According to r2SCAN+rVV10, Co5RhTe12 [C2/m] has a N(EF) with SOC of 0.46 per eV per atom. According to DFT (r2SCAN), V6MnGa5 [No. 65] has a ⟨q_Bader⟩(V) of 0.59 e, a ⟨q_Bader⟩(Mn) of -0.19 e and a ⟨q_Bader⟩(Ga) of -0.67 e. According to r2SCAN+rVV10, Y6ZnTe5 [No. 12] has a density of states at the Fermi level of 0.36 per eV per atom. According to DFT (r2SCAN), K2Zr2O5 [Pnna] has a valence-band separation Ev1 − Ev2 of 0.00 eV. According to DFT (r2SCAN), HfTaMo [No. 74] has an absorptive part ε2 of the interband dielectric function averaged from 800 to 2500 nm of 41. According to DFT (r2SCAN), Zn2GaSiAs4 [No. 121] has a theoretical E_gap of 0.0 eV. At the DFT (r2SCAN) level, CrPd14Bi [No. 123] shows a formation enthalpy of -0.1 eV atom⁻¹. At the r2SCAN+rVV10 level, C8H22CeCl3O3 [P-1] shows a stiffness matrix element C44 of 2.5 GPa, a stiffness matrix element C55 of 4.6 GPa, a stiffness matrix element C66 of 7.2 GPa, a stiffness matrix element C14 of 0.2 GPa, a stiffness matrix element C15 of -1.5 GPa and a stiffness matrix element C16 of -1.4 GPa. At the DFT (r2SCAN) level, Ti2NbFe5B2 [No. 127] shows an absorptive part ε2 of the interband dielectric function averaged from 800 to 2500 nm of 22. At the DFT (r2SCAN) level, CeMg3 [No. 225] shows a plasma frequency of 3.47 eV, a vF,rms of 4.72 ×10⁵ m/s and a ρ0λ product of 19.7 ×10⁻¹⁶ Ω m². According to r2SCAN+U+rVV10, FeGaCl6 [No. 8] has a formation enthalpy of -1.1 eV atom⁻¹. According to DFT (r2SCAN), BaScNi4P4 [No. 123] has a Ba 5p electron count per atom (filled states) of 6.0, a barycentre of the filled part of the Ba 5p band referenced to the Fermi energy of -13.68 eV, a Sc 3d electron count per atom (filled states) of 2.0, a barycentre of the filled part of the Sc 3d band referenced to the Fermi energy of -2.68 eV, a Ni 3d electron count per atom (filled states) of 8.9 and a barycentre of the filled part of the Ni 3d band referenced to the Fermi energy of -2.56 eV. According to DFT (r2SCAN), uranium trisilicide (USi3) [No. 221] has a spectral reflectance R(λ) at 450 nm of 55 %, a spectral reflectance R(λ) at 550 nm of 58 %, a spectral reflectance R(λ) at 633 nm of 59 % and a spectral reflectance R(λ) at 650 nm of 61 %. According to DFT (r2SCAN), ErTiSi [P4/nmm] has a ⟨V_Bader⟩(Er) of 17.6 Å^3, a ⟨V_Bader⟩(Ti) of 13.5 Å^3 and a ⟨V_Bader⟩(Si) of 29.1 Å^3. At the r2SCAN+rVV10 level, Ba3Ce2PaP6 [No. 12] shows a cell volume per atom of 29 Å3/atom. According to r2SCAN+rVV10 shifted to the HSE06 gap, LaYO2I2 [No. 99] has a photon energy hν at the 1 per micron onset of direct absorption of 4.78 eV, a theoretical optical absorption onset relative to Eg of 0.37 eV, a photon energy hν at the 10 per micron onset of direct absorption of 5.33 eV, an α_dir(589 nm) of 0.00 per μm and a limiting efficiency of a 0.5-micrometre-thick solar cell based on the direct absorption spectrum of 0.0 %.